First-principles data

MgB₂GeO₆ in R3̄, neutral O vacancy, 40-atom cell
functional: HSE06
mean radial shift ⟨Δr⟩ of the defect's first neighbours (negative if inward): -0.143 Å
largest displacement magnitude among host-lattice atoms: 0.265 Å

CaBe2Ge2-type CeNi₂As₂, neutral Ni vacancy (5-fold site), 30-atom cell
functional: PBEsol
mean radial shift ⟨Δr⟩ of the defect's first neighbours (negative if inward): -0.059 Å
largest displacement magnitude among host-lattice atoms: 0.070 Å

NbSi₄C₅ in I4̄m2, neutral C vacancy (site 2 of 3), 50-atom cell
functional: r2SCAN
mean radial shift ⟨Δr⟩ of the defect's first neighbours (negative if inward): 0.109 Å

ordered Ba₀.₅Sr₀.₅Ga₂O₄ in P3̄1m, neutral O vacancy (2-fold site), 42-atom cell
functional: r2SCAN
mean radial shift ⟨Δr⟩ of the defect's first neighbours (negative if inward): -0.479 Å
largest displacement magnitude among host-lattice atoms: 0.479 Å

ordered In₀.₃₇₅Ga₀.₆₂₅P₀.₂₅As₀.₇₅ in C2, neutral Ga vacancy (site 1 of 4), 32-atom cell
functional: r2SCAN
mean radial shift ⟨Δr⟩ of the defect's first neighbours (negative if inward): -0.013 Å
largest displacement magnitude among host-lattice atoms: 0.149 Å

Ag2FeGeSe4 in Pmn21, neutral Se vacancy (site 3 of 3), 32-atom cell
functional: PBEsol
mean radial shift ⟨Δr⟩ of the defect's first neighbours (negative if inward): -0.665 Å
largest displacement magnitude among host-lattice atoms: 1.311 Å

Nb₅WCN₅ in Cm, neutral Nb vacancy (site 1 of 5), 36-atom cell
functional: r2SCAN
mean radial shift ⟨Δr⟩ of the defect's first neighbours (negative if inward): 0.078 Å
largest displacement magnitude among host-lattice atoms: 0.113 Å

Hf₄VC₅ in R3̄m, neutral vanadium-on-Hf antisite (site 2 of 2), 30-atom cell
functional: r2SCAN
mean radial shift ⟨Δr⟩ of the defect's first neighbours (negative if inward): -0.080 Å
largest displacement magnitude among host-lattice atoms: 0.096 Å

ordered ZrW₀.₅Mo₁.₅ in R3̄m, neutral W-on-Mo antisite, 24-atom cell
functional: r2SCAN
mean radial shift ⟨Δr⟩ of the defect's first neighbours (negative if inward): 0.004 Å
largest displacement magnitude among host-lattice atoms: 0.007 Å

In₃Ga₃As₄Sb₂ in Pmm2, neutral Sb-on-Ga antisite (site 3 of 3), 24-atom cell
functional: r2SCAN
mean radial shift ⟨Δr⟩ of the defect's first neighbours (negative if inward): 0.227 Å
largest displacement magnitude among host-lattice atoms: 0.351 Å

EuAg₄In₈ in C2/m, neutral In vacancy (site 2 of 4), 26-atom cell
functional: PBEsol
mean radial shift ⟨Δr⟩ of the defect's first neighbours (negative if inward): -0.072 Å
largest displacement magnitude among host-lattice atoms: 0.609 Å

ordered TiPdNiIn₀.₅Al₀.₅ in P4̄m2, neutral Ni-on-In antisite, 32-atom cell
functional: r2SCAN
mean radial shift ⟨Δr⟩ of the defect's first neighbours (negative if inward): -0.085 Å
largest displacement magnitude among host-lattice atoms: 0.201 Å

V5Al2C3 in R-3m, neutral V vacancy (site 3 of 3), 40-atom cell
functional: r2SCAN
mean radial shift ⟨Δr⟩ of the defect's first neighbours (negative if inward): -0.011 Å
largest displacement magnitude among host-lattice atoms: 0.067 Å

Hf₂TiNi₄Ge₄ in Immm, neutral Ge-on-Ni antisite, 33-atom cell
functional: r2SCAN
mean radial shift ⟨Δr⟩ of the defect's first neighbours (negative if inward): 0.051 Å
largest displacement magnitude among host-lattice atoms: 0.321 Å

Sb₂OSSe in C2/m, neutral Se-on-Sb antisite (3-fold site), 30-atom cell
functional: r2SCAN+D3(BJ)
mean radial shift ⟨Δr⟩ of the defect's first neighbours (negative if inward): -0.040 Å
largest displacement magnitude among host-lattice atoms: 0.177 Å

Hf₂GeSb in R3m, neutral Ge vacancy, 28-atom cell
functional: r2SCAN
mean radial shift ⟨Δr⟩ of the defect's first neighbours (negative if inward): -0.040 Å
largest displacement magnitude among host-lattice atoms: 0.055 Å

NiVO₄ in C2/c, neutral O vacancy (3-fold site), 36-atom cell
functional: PBEsol
mean radial shift ⟨Δr⟩ of the defect's first neighbours (negative if inward): -0.171 Å
largest displacement magnitude among host-lattice atoms: 2.760 Å

HfRh3B in Pm-3m, neutral Hf vacancy, 35-atom cell
functional: r2SCAN
mean radial shift ⟨Δr⟩ of the defect's first neighbours (negative if inward): 0.094 Å
largest displacement magnitude among host-lattice atoms: 0.109 Å

Ti₃C₂O in C2/m, neutral C vacancy (site 3 of 3), 36-atom cell
functional: r2SCAN
mean radial shift ⟨Δr⟩ of the defect's first neighbours (negative if inward): 0.114 Å
largest displacement magnitude among host-lattice atoms: 0.157 Å

Mn7CdO12 in Im-3, neutral Mn vacancy (6-fold site), 40-atom cell
functional: r2SCAN
mean radial shift ⟨Δr⟩ of the defect's first neighbours (negative if inward): 0.141 Å
largest displacement magnitude among host-lattice atoms: 0.692 Å

Ca₂Mg₂CuP₃ in P6₃/mmc, neutral Ca-on-Mg antisite, 48-atom cell
functional: r2SCAN
mean radial shift ⟨Δr⟩ of the defect's first neighbours (negative if inward): 0.097 Å
largest displacement magnitude among host-lattice atoms: 0.138 Å

Cd₆S₂Se₃Te in Pm, neutral S-on-Se antisite (site 3 of 3), 24-atom cell
functional: r2SCAN
mean radial shift ⟨Δr⟩ of the defect's first neighbours (negative if inward): -0.077 Å
largest displacement magnitude among host-lattice atoms: 0.097 Å

ordered Mg₀.₂₅Zn₀.₇₅S₀.₂₅Se₀.₇₅ in Cm, neutral Mg-on-Zn antisite (site 1 of 3), 32-atom cell
functional: r2SCAN
mean radial shift ⟨Δr⟩ of the defect's first neighbours (negative if inward): 0.072 Å
largest displacement magnitude among host-lattice atoms: 0.091 Å

MgAuSb in I4̄m2, neutral Mg vacancy, under -2% of biaxial strain in the (001) plane, 24-atom cell
functional: PBEsol
mean radial shift ⟨Δr⟩ of the defect's first neighbours (negative if inward): 0.012 Å
largest displacement magnitude among host-lattice atoms: 0.070 Å